Computed values

single molybdenum adatom on Ta(110) whose surface layer is a quarter Ag by DFT (PBEsol) (remark: the same calculation in r2SCAN+rVV10 missed its lab check on metal adatoms; the added element's arrangement is assumed) → E$_b$ of the adatom relative to the free atom (negative = bound) -5.282 eV
isolated Mo_ad on Co(0001) (biaxial tension, ε = 1.5%) by r²SCAN+rVV10 (remark: this method missed its lab check on metal adatoms; functionals disagree on its spin) → E$_b$ of the adatom relative to the free atom (negative = bound) -3.354 eV